Formula, Space group, System, experiment, Functional, Result
RuN₃O₃Cl, "P6₃mc, no. 186", -, -, HSE06+D3, mass per unit volume 2.619 g/cm³; mean NN distance 1.387 angstrom; a 7.232 angstrom; c 6.343 angstrom; mean first-shell distance at the Cl site 2.370 angstrom
SrCaNI, "P-6m2, no. 187", -, -, HSE06, mass per unit volume 4.490 g/cm³; mean NN distance 2.769 angstrom; a 3.899 angstrom; c 15.09 angstrom; shortest Ca nearest-neighbor distance 2.542 angstrom
InGaPSb, P2221, -, -, r2SCAN, mass per unit volume 5.153 g/cm³; mean NN distance 2.530 angstrom; a 6.017 angstrom; lattice parameter b 6.038 angstrom; c 5.983 angstrom; mean Ga-site bond distance (CN = 4) 2.540 angstrom
NiCo₂Sn₂, "Pmma, no. 51", -, -, PBEsol, mass per unit volume 9.446 g/cm³; mean NN distance 2.503 angstrom; a 5.132 angstrom; lattice parameter b 4.023 angstrom; c 7.050 angstrom; mean Ni-site bond distance (CN = 12) 2.699 angstrom
PdFe5B2, Immm, -, -, r2SCAN, mass per unit volume 7.841 g/cm³; mean NN distance 2.143 angstrom; a 2.970 angstrom; lattice parameter b 5.385 angstrom; c 10.79 angstrom; mean first-shell distance at the Fe site 2.084 angstrom
Zr₂TiS₆, "P-31m, no. 162", -, -, r2SCAN+rVV10, mass per unit volume 3.601 g/cm³; mean NN distance 2.474 angstrom; a 6.223 angstrom; c 5.813 angstrom; mean Zr-site bond distance (CN = 6) 2.555 angstrom
Y₂Si₂O₇, "Fd-3m, no. 227", -1% strain applied along the [110] axis, "unstrained Y2Si2O7 (β, C2/m): density = 4.02 g/cm³ (theoretical (X-ray) density)", r2SCAN, mass per unit volume 5.191 g/cm³; mean NN distance 1.890 angstrom; shortest center-to-vertex distance in the Y coordination polyhedron 2.078 angstrom; distance from Y to its farthest first-shell neighbor 2.080 angstrom; average strain perpendicular to the loading direction 0.261 %
RbBaCl₃, "P4/mbm, no. 127", -, -, HSE06, mass per unit volume 2.780 g/cm³; mean NN distance 3.118 angstrom; a 8.102 angstrom; c 5.991 angstrom; mean Ba-site bond distance (CN = 6) 3.024 angstrom
In₂S, "Fmm2, no. 42", -, In2S (phase not stated): density = 5.87 g/cm³, r2SCAN, mass per unit volume 5.493 g/cm³; mean NN distance 2.799 angstrom; a 4.130 angstrom; lattice parameter b 12.15 angstrom; c 6.305 angstrom; mean S-site bond distance (CN = 6) 2.853 angstrom
Pb₃CdSe₄, "I4/mmm, no. 139", I4mm-ordered, -, r2SCAN, mass per unit volume 7.799 g/cm³; mean NN distance 2.954 angstrom; a 6.092 angstrom; c 24.09 angstrom
Hf₃PbO, "Cmcm, no. 63", -, -, PBEsol, mass per unit volume 14.18 g/cm³; mean NN distance 2.392 angstrom; a 3.261 angstrom; lattice parameter b 11.66 angstrom; c 9.349 angstrom; mean Hf-site bond distance (CN = 2) 2.261 angstrom
SrGaTaSe5, C2/c, -, -, r2SCAN, mass per unit volume 5.665 g/cm³; mean NN distance 2.511 angstrom; a 8.640 angstrom; lattice parameter b 11.40 angstrom; c 9.494 angstrom; angle between the a and c axes of the conventional cell 113.2 degrees
AuInSn, "P4mm, no. 99", at 4 GPa, -, r2SCAN, mass per unit volume 10.88 g/cm³; mean NN distance 3.008 angstrom
Cr₂Al, "I4/mcm, no. 140", -, Cr2Al (I4/mmm): density = 5.633 g/cm³ (X-ray), PBEsol, mass per unit volume 5.629 g/cm³; mean NN distance 2.180 angstrom; a 5.671 angstrom; c 4.806 angstrom; mean Al-site bond distance (CN = 10) 2.505 angstrom
Hg₂Cd₆S₇Se, "P3m1, no. 156", -, -, r2SCAN, mass per unit volume 5.491 g/cm³; mean NN distance 2.560 angstrom; a 4.199 angstrom; c 27.32 angstrom; mean Hg-site bond distance (CN = 4) 2.584 angstrom
HfPdCdAl, F-43m, -, -, r2SCAN, mass per unit volume 10.00 g/cm³; mean NN distance 2.839 angstrom; a 6.556 angstrom; mean Cd-site bond distance (CN = 8) 2.839 angstrom
Mo₂N, "P4₂/mnm, no. 136", -, Mo2N (phase not stated): density = 9.46 g/cm³, r2SCAN, mass per unit volume 9.220 g/cm³; mean NN distance 2.016 angstrom; a 5.050 angstrom; c 2.908 angstrom; mean Mo-site bond distance (CN = 3) 2.091 angstrom
LiNi₂Al, "P4/mmm, no. 123", -, -, r2SCAN, mass per unit volume 5.616 g/cm³; mean NN distance 2.440 angstrom; a 2.835 angstrom; mean Li-site bond distance (CN = 14) 2.601 angstrom
Cd₂LaRh, "Cmcm, no. 63", -, -, PBEsol, mass per unit volume 8.860 g/cm³; a 4.127 angstrom; lattice parameter b 9.739 angstrom; mean Cd-site bond distance (CN = 12) 3.166 angstrom
CaIn₂GeO₆, "R3, no. 146", "R3 chemical order, 80% hetero-pairs", -, r2SCAN, mass per unit volume 6.080 g/cm³; mean NN distance 2.001 angstrom
YZnSn, "P6₃/mmc, no. 194", -, -, PBEsol, mass per unit volume 6.957 g/cm³; mean NN distance 2.816 angstrom; a 4.549 angstrom; c 7.273 angstrom; mean Y-site bond distance (CN = 14) 3.257 angstrom
CdCuZn₂O₄, "P2/m, no. 10", -, -, r2SCAN, mass per unit volume 7.189 g/cm³; mean NN distance 2.050 angstrom; a 5.361 angstrom; lattice parameter b 3.104 angstrom; c 5.382 angstrom; angle between the a and c axes of the conventional cell 107.0 degrees
Ca₂HgO₃, "Immm, no. 71", -, -, r2SCAN, mass per unit volume 6.529 g/cm³; mean NN distance 2.368 angstrom; a 3.435 angstrom; lattice parameter b 4.778 angstrom; c 10.19 angstrom; mean Hg-site bond distance (CN = 6) 2.456 angstrom
KHS, "Pmc2₁, no. 26", -, "KHS (rhombohedral, R-3m): density = 1.69 g/cm³ (directly measured, not from X-rays)", PBEsol, mass per unit volume 1.302 g/cm³; mean NN distance 1.954 angstrom; a 8.450 angstrom; lattice parameter b 4.669 angstrom; c 9.330 angstrom; mean K-site bond distance (CN = 4) 3.151 angstrom